DFT results

Compound; Space group; System; Functional; Remark; Result
Zr2N; I41/amd; (110) facet, 7.9 Å film; DFT-HSE06; -; calculated E_g 0.0 eV
CrP2; -; slab model of the (100) surface, about 7 Å thick, with W for the outermost Cr; DFT-PBEsol; -; calculated E_g 0.0 eV
Ti2C; Pnma; (100) facet, 9.9 Å film; DFT-PBEsol; -; surface energy σ 2.9 J m⁻²
NbSiC2; Pmn21; (100) facet, 6.3 Å film; MVS; -; E_vac − E_VBM 4.3 eV
TaTlSe3; Pnma; (001) facet, 22.1 Å film; AM05; -; calculated E_g 0.4 eV
Zn3As2O6; P21/c; -; DFT-PBEsol; doubtful; orientationally averaged effective hole mass (harmonic average) 2.875 m0
BaZn2Si2O7; Cmcm; -; DFT-PBEsol; -; E_form -2.5 eV/atom
Ga2CuTe4; I-42m; neutral Ga on the Te site (GaTe), 35-atom cell; DFT-HSE06; -; DOS within ~0.4 eV of E_F 0.309 states/eV per atom
V4ZnGeC2; P-6m2; -; r2SCAN+rVV10; -; DOS within ~0.2 eV of E_F 0.569 states/eV per atom
TiZrHf2Se8; C2/m; -; PET-OMAD-S+D3(BJ) (machine-learned potential); -; "arithmetic mean of the Voigt and Reuss shear moduli 33.76 GPa; Young's modulus (Voigt–Reuss–Hill average) 81.32 GPa; Poisson's ratio (Hill) 0.204"
SnBa2Te3; C2/c; -; DFT-PBEsol; -; V/N 39 Å3/atom
Ga8As7Sb; Pm; -; DFT-r2SCAN; -; "lattice parameter a 9.644 Å; lattice constant b 4.039 Å; unit cell dimension c 9.648 Å"
AlGa3Sc2N6; C2/m; (100) facet, 13.6 Å film; MACE-MPA-0 (machine-learned potential); -; surface energy σ 1.7 J m⁻²
Lu2BaO4; I41/amd; substitutional P on the O site (PO), 1 in 16; DFT-PBEsol; -; total spin moment per cell 1 μ_B
rock-salt YSb; Fm-3m; (001) facet, 15.3 Å film; r2SCAN+rVV10; -; surface energy σ 0.7 J m⁻²
In5FeLa; P4/mmm; -; DFT-HSE06; not the ground state; "DOS within ~0.4 eV of E_F 0.430 states/eV per atom; degree of spin polarisation around E_F -12.11 %; largest atomic spin magnetic moment 2.748 μ_B"
Cd3STe2; P1; substitutional Cl on the Te site (ClTe) (site 2 of 4), 1 in 8; DFT-r2SCAN; -; "calculated widest gap in the density of states around E_F 0.828 eV; calculated E_LUMO − E_HOMO 0.000 eV"
Ba3Hf2O7; I4/mmm; Ca substituting for Ba (9-fold site), 1 in 6; DFT-r2SCAN; -; substitutional energy 0.4 eV
Co2CdF6; P-31m; (10-10) facet, 17.9 Å film; HSEsol; doubtful: the cells may be in different spin or electronic states, so their differences needn't come from the stated change; calculated E_g 3.6 eV
Zr7C3N4; C2/m; neutral Zr vacancy (site 1 of 4), 42-atom cell, from the pure elements; DFT (LDA); doubtful: it includes the strain energy of another functional's geometry; ΔE_f 6.9 eV
cubic CaSiO3 perovskite; Pm-3m; substitutional Mg on the Si site (MgSi), 1 in 8; DFT-r2SCAN; -; "lattice parameter a 3.616 Å; ΔV_atom/V_atom 3.834 %"
InAl3Mo2Sc; Fmm2; -; DFT-r2SCAN; -; bulk modulus B 139 GPa
Cu4Pt5; I4/mmm; (100) facet, 16.1 Å film; DFT-r2SCAN; -; DOS within ~0.2 eV of E_F 0.853 states/eV per atom
Sn6Ru4Ca; I-42m; (001) facet, 14.7 Å film; DFT-PBEsol; -; DOS within ~0.2 eV of E_F 0.746 states/eV per atom
Ga4Ir2Sr3; C2/m; -; DFT-r2SCAN; -; lowest zone-center optical phonon frequency (negative if imaginary) 46.64 cm⁻¹
Al4InPSb4; I-4; (100) facet, 19.2 Å film; WC; -; EA 4.2 eV
Na2Te2AsPO10; P1; -; MACE-MPA-0 (machine-learned potential); -; "polycrystalline transverse sound velocity 2.297 km s⁻¹; Debye temperature derived from elastic moduli 308.1 K"
CoLaN3; P-1; (100) facet, 8.1 Å film; HISS+SOC; -; EA 1.6 eV
ZnRhTi; P-3m1; (11-20) facet, 4.3 Å film; DFT-PBEsol; -; surface energy σ 1.8 J m⁻²
Ca2BiAsO6; Cmc21; -; MACE-MPA-0+D3(BJ) (machine-learned potential); -; "arithmetic mean of the Voigt and Reuss shear moduli 33.99 GPa; Young's modulus (Voigt–Reuss–Hill average) 88.21 GPa; Poisson's ratio (Hill) 0.298; longitudinal sound velocity v_l (polycrystalline) 4.776 km s⁻¹; polycrystalline transverse sound velocity 2.563 km s⁻¹; Debye temperature derived from elastic moduli 347.3 K"
AlB3P2As2; P3m1; (11-20) facet, 8.4 Å film; DFT-HSE06; -; EA 4.3 eV
In2AgAsTe2; I-4m2; -; DFT-HSE06; -; calculated E_g 0.5 eV